When orthorhombic Sc$_5$ZrCo$_6$ in #65 is calculated with DFT-r2SCAN, the ω$_p$ is 4.29 eV, the root-mean-square Fermi velocity is 5.56 ×10⁵ m/s, the ρ$_0$ × λ is 15.4 ×10⁻¹⁶ Ω m², the lowest free-carrier plasma energy is 4.07 eV, the highest plasma frequency ω$_p$ in any direction is 4.50 eV and the best-axis ρλ is 14.1 ×10⁻¹⁶ Ω m².
We ran DFT-r2SCAN on orthorhombic MnCu$_5$Al$_6$ in #71 (remark: metallic, and in good metals electrons carry most of the heat) and found that its ratio of bulk to shear moduli (K/G) is 2.09, its longitudinal wave velocity is 6.09 km/s, its v$_t$ is 3.29 km/s, its average sound speed v$_{avg}$ is 3.67 km/s, its Debye temperature θ$_D$ is 466 K and its minimum phonon thermal conductivity is 1.3 W/(m K).
When monoclinic Sc(O$_2$)(PO$_4$) in #14 is calculated with r2SCAN shifted to the HSE06 gap, the RI at 589 nm (along b) is 1.50, the refractive index for 589 nm light polarised at an angle of 45° to the a-axis is 1.54 and the 589 nm refractive index for polarization 16° off the c-axis is 1.57.
We ran DFT-HSE06 on orthorhombic BaSr$_3$Cu$_2$Co$_2$O$_{12}$ in #35 and found that its computed band-gap energy is 0.00 eV.
When ZrCoGa in P-62m is calculated with DFT-r2SCAN, the resistivity × MFP, worst axis is 78.8 ×10⁻¹⁶ Ω m².
When orthorhombic CsV$_2$O$_4$(IO$_3$)$_3$ in #46 is calculated with r2SCAN shifted to the HSE06 gap, the computed excess of the optical onset over the energy gap is 0.03 eV, the direct absorption edge (α = 10 μm⁻¹) is 3.26 eV, the direct-transition absorption coefficient α(589 nm) is 0.00 per μm and the ideal solar cell efficiency for a 0.5 μm thick absorber with direct absorption only is 7.8 %.
When monoclinic La$_6$SnBi$_2$Te$_3$ in #12 is calculated with r2SCAN+rVV10, the resistivity × MFP, worst axis is 30.8 ×10⁻¹⁶ Ω m².
We ran DFT-r2SCAN on monoclinic CsCoHfS$_3$ in #11 and found that its d$_{NN}$(Co–S) is 2.29 Å, its d$_{NN}$(Hf–S) is 2.50 Å and its d$_{NN}$(Cs–S) is 3.45 Å.
When Ti3PdC2 in P63/mmc is calculated with DFT-r2SCAN, the interband ε$_2$ at 0.5 eV is 50, the interband ε$_2$ at 0.75 eV is 40, the interband ε$_2$ at 1 eV is 25, the interband ε$_2$ at 1.25 eV is 21, the interband ε$_2$ at 1.5 eV is 25 and the interband ε$_2$ at 2 eV is 22.
When triclinic Tl$_2$(IO$_3$)$_3$ in #2 is calculated with DFT-r2SCAN, the 44 component of the elastic stiffness tensor in Voigt notation is 14.4 GPa, the 55 component of the elastic stiffness tensor in Voigt notation is 16.9 GPa, the 66 component of the elastic stiffness tensor in Voigt notation is 15.7 GPa, the 14 component of the elastic stiffness tensor in Voigt notation is 0.1 GPa, the 15 component of the elastic stiffness tensor in Voigt notation is 0.5 GPa and the 16 component of the elastic stiffness tensor in Voigt notation is 1.9 GPa.
When orthorhombic Pd$_2$IrO$_6$ in #58 is calculated with DFT-r2SCAN, the magnetization is 0.12 T and the degree of spin polarisation at the Fermi energy is -77 %.
We ran DFT-r2SCAN on orthorhombic Sc$_2$GaGe$_2$ in #71 and found that its interband ε$_2$ at 0.5 eV is 48, its interband ε$_2$ at 0.75 eV is 33, its interband ε$_2$ at 1 eV is 27, its interband ε$_2$ at 1.25 eV is 25, its interband ε$_2$ at 1.5 eV is 22 and its interband ε$_2$ at 2 eV is 19.
We ran DFT-r2SCAN on orthorhombic Hf$_3$In$_5$ in #65 and found that its reflectance at 450 nm is 55 %, its reflectance at 550 nm is 54 %, its reflectance at 633 nm is 54 % and its reflectance at 650 nm is 54 %.
When orthorhombic MoNi$_4$Pt$_3$ in #71 is calculated with DFT-r2SCAN, the 4d orbital population per Mo atom (occupied states) is 5.2, the barycentre of the filled part of the Mo 4d band referenced to the Fermi energy is -3.53 eV, the 3d orbital population per Ni atom (occupied states) is 8.8, the barycentre of the filled part of the Ni 3d band referenced to the Fermi energy is -2.00 eV, the 5d orbital population per Pt atom (occupied states) is 8.9 and the barycentre of the filled part of the Pt 5d band referenced to the Fermi energy is -4.26 eV.
When monoclinic BaNiRu$_2$O$_8$ in #12 is calculated with r2SCAN+U, the 46 component of the elastic stiffness tensor in Voigt notation is -12.9 GPa.
We ran DFT-r2SCAN on tetragonal ScCoNiB$_2$ in #119 and found that its average partial charge on scandium by Bader partitioning is 1.67 e, its average partial charge on cobalt by Bader partitioning is -0.18 e, its average partial charge on nickel by Bader partitioning is -0.27 e and its average partial charge on boron by Bader partitioning is -0.61 e.
We ran r2SCAN+U on monoclinic MgCrP$_2$O$_7$ in #5 and found that its pressure coefficient of the band gap dE_g/dP is -10.6 meV/GPa, its computed band-gap deformation potential dE_g/d ln V is 1.21 eV, its computed derivative of the smallest direct gap with respect to ln V is 1.17 eV, its logarithmic volume derivative of the magnetic moment is 0.06 and its hydrostatic bulk modulus is 114 GPa.
We ran r2SCAN+U on LiTl2V3F12 in R-3m and found that its 6s orbital population per Tl atom (occupied states) is 1.9, its occupied Tl 6s band center relative to the valence band maximum is -4.46 eV, its 6p orbital population per Tl atom (occupied states) is 0.3, its occupied Tl 6p band center relative to the valence band maximum is -5.12 eV, its 3d orbital population per V atom (occupied states) is 2.9 and its occupied V 3d band center relative to the valence band maximum is -2.75 eV.
When tetragonal Sr$_2$Cu$_3$InSn$_4$ in #115 is calculated with DFT-r2SCAN, the resistivity × MFP, worst axis is 62.3 ×10⁻¹⁶ Ω m².
We ran r2SCAN+rVV10 on SiH3F in P21/c and found that its formation enthalpy is -0.82 eV/atom.
When orthorhombic KCeTeBr$_2$ in #63 is calculated with DFT-HSE06, the computed E$_g$^dir is 1.78 eV.
When triclinic Rb$_4$MnAs$_2$S$_8$ in #2 is calculated with r2SCAN+rVV10, the cell volume per atom is 28.1 Å^3/atom.
When tetragonal Zr$_4$MnIr$_3$ in #139 is calculated with DFT-r2SCAN, the partial DOS of Zr 4d states at E$_F$ per eV and Zr atom is 0.78, the partial DOS of Mn 3d states at E$_F$ per eV and Mn atom is 1.19 and the partial DOS of Ir 5d states at E$_F$ per eV and Ir atom is 0.47.
We ran DFT-r2SCAN on orthorhombic Y$_2$CuAg in #38 and found that its V$_{zz}$(Cu) is -3.62 ×10²¹ V/m², its Cu-site field-gradient asymmetry parameter is 0.43, its Cu quadrupolar coupling magnitude is 19.2 MHz, its highest nuclear quadrupole resonance frequency of copper is 9.91 MHz, its V$_{zz}$(Ag) is -9.13 ×10²¹ V/m² and its Ag-site field-gradient asymmetry parameter is 0.57.